First-principles data

| crystal | system | functional | result |
|---|---|---|---|
| SiH2(SiH3)-F with aqueous solvation | pre-attack state, target bond denoted by the dash | ωB97M-V/SMD//B3LYP-D4 | WBI(Si–F_leaving) 0.60; IAO-derived charge of the silicon center 0.93 e; leaving-fluorine IAO charge -0.60 e; highest occupied MO energy -10.294 eV; LUMO energy (may be a diffuse state) 0.876 eV |
| intermediate in the aqueous cleavage of the Si-F bond of SiH(SiH3)2-F (a cluster model of silicon after a halogen's etch) by acid hydrolysis with H3O⁺ | 3 further explicit waters, etchant at 1 mol/L, associative path; at this point: adduct | ωB97M-V/SMD//B3LYP-D4 | WBI(Si–F_leaving) 0.47; IAO-derived charge of the silicon center 0.69 e; leaving-fluorine IAO charge -0.59 e; Wiberg bond index (WBI) for the new Si-O bond 0.20 |
| second intermediate in the aqueous cleavage of the Si-F bond of SiH2(SiH3)-F (a cluster model of silicon after a halogen's etch) by water | 3 further explicit waters, in pure water, associative path; at this point: adduct | ωB97M-V/SMD//B3LYP-D4 | WBI(Si–F_leaving) 0.42; IAO-derived charge of the silicon center 0.93 e; leaving-fluorine IAO charge -0.69 e; Wiberg bond index (WBI) for the new Si-O bond 0.44 |
| intermediate in the aqueous cleavage of the Si-F bond of Si(SiH3)3-F (a cluster model of silicon after a halogen's etch) by NH3 | 3 further explicit waters, etchant at 1 mol/L, associative path; at this point: adduct | ωB97M-V/SMD//B3LYP-D4 | WBI(Si–F_leaving) 0.35; IAO-derived charge of the silicon center 0.46 e; leaving-fluorine IAO charge -0.62 e; Wiberg bond index (WBI) for the new Si-N bond 0.41 |
| the first transition state in the aqueous cleavage of the Si-F bond of Si(OH)3-F by water (helped by HF) | 3 further explicit waters, etchant at 1 mol/L, associative path; at this point: Si-O forms and 3 H transfers | ωB97M-V/SMD//B3LYP-D4 | WBI(Si–F_leaving) 0.53; IAO-derived charge of the silicon center 1.94 e; leaving-fluorine IAO charge -0.64 e; Si-O Wiberg bond order (forming bond) 0.37 |
| intermediate in the aqueous cleavage of the Si-F bond of Si(SiH3)3-F (a cluster model of silicon after a halogen's etch) by water (helped by HF) | 3 further explicit waters, etchant at 1 mol/L, associative path; at this point: adduct | ωB97M-V/SMD//B3LYP-D4 | WBI(Si–F_leaving) 0.45; IAO-derived charge of the silicon center 0.49 e; leaving-fluorine IAO charge -0.59 e; Wiberg bond index (WBI) for the new Si-O bond 0.20 |
| third transition state in the aqueous cleavage of the Si-F bond of Si(OH)F2-F by water | 3 further explicit waters, in pure water, associative path; at this point: Si-F breaks | ωB97M-V/SMD//B3LYP-D4 | WBI(Si–F_leaving) 0.17; IAO-derived charge of the silicon center 2.02 e; leaving-fluorine IAO charge -0.63 e |
| second transition state in the aqueous cleavage of the Si-F bond of Si(OH)3-F by H3PO4 | 3 further explicit waters, etchant at 1 mol/L, associative path; at this point: Si-F breaks and H transfer | ωB97M-V/SMD//B3LYP-D4 | WBI(Si–F_leaving) 0.23; IAO-derived charge of the silicon center 1.93 e; leaving-fluorine IAO charge -0.62 e |